Computed values

At the r2SCAN meta-GGA level, Co₁₇NiP₉ (#8) (remark: doubtful) shows a density of states N(E) averaged over approximately E_F ± 0.4 eV of 0.562 states/eV per atom, a near-E_F spin polarization of -49.03 % and a maximum atom-resolved spin moment of 1.342 μB.
At the r2SCAN meta-GGA level, a neutral Sc-on-In antisite (site 2 of 2) in YScIn₂N₄ (#12) (32-atom host supercell) shows a computed largest E_g near the Fermi energy of 1.549 eV and a computed energy gap between occupied and unoccupied states of 1.549 eV.
At the MS1 level, In₇AlPSb₇ (#6) shows a density of states N(E) averaged over approximately E_F ± 0.4 eV of 0.382 states/eV per atom.
According to BLYP, a Sb atom occupying a Ge lattice site (site 2 of 13) in ordered Ge₆.₅Si₀.₅C (#1) (on 1 of 26 sublattice sites) (remark: doubtful: it includes the strain energy of another functional's geometry) has a ΔE_sub of 0.36 eV.